Calculated properties

r2SCAN+rVV10 shifted to the HSE06 gap gives Tl4PaS4 (C2/m) a refractive index at long wavelengths of 2.72, an electronic permittivity of 7.41, a refractive index at 589 nm of 2.78, a birefringence at long wavelengths of 0.009, a birefringence at 589 nm of 0.111 and an onset of direct absorption at 1 per μm of 1.60 eV. DFT-r2SCAN gives NaMg2TcN4 (Pmn2_1) a distance to the next valence band of 0.00 eV.